Computed values

Q: What does PBEsol give for Nb5Pb (space group P2/m, #10) (remark: doubtful: it relaxed to a cell whose proportions differ from the given one's by over 8%)?
A: The volume per atom is 18.4 Å³/atom.

Q: What does HISS+SOC give for Ag2Se2SiTe (space group Cmc21, #36)?
A: The calculated band-gap energy is 1.94 eV.

Task: estimate the HSE06 result for AlO4P (space group Cmcm, #63).
Answer: calculated band-gap energy 7.32 eV
Measurements on AlO4P (phase not stated) find an optical gap of 8.1 eV.

Task: estimate the PET-OMat-S (machine-learned potential) result for ScZrNi4Al2 (space group P-6m2).
Answer: VRH shear modulus G 56.65 GPa, polycrystalline Young's modulus (Hill) 148.7 GPa, c11 220.1 GPa, c12 103.4 GPa, c13 85.73 GPa and c33 203.9 GPa

Q: What does r²SCAN give for In2MgSrZn2 (space group P-3m1, #164) (fixed SrMgAg2Zn2 cell)?
A: The average distance from each atom to its closest neighbor is 2.810 Å and the mean distance between the indium site and the 7 closest atoms is 2.868 Å.

Q: What does MVS give for Cu2GeMgSe4 (space group I-42m, #121)?
A: The harmonic average of the effective mass of holes over crystal directions is 0.443 m₀.

Q: What does TASK give for O3ScY (space group R-3, #148)?
A: The calculated smallest direct gap is 5.939 eV.

Q: What does PBEsol give for B2O6PbSn (space group R-3, #148) (uniaxially strained by +2% along [0001])?
A: The static relative permittivity is 15.5.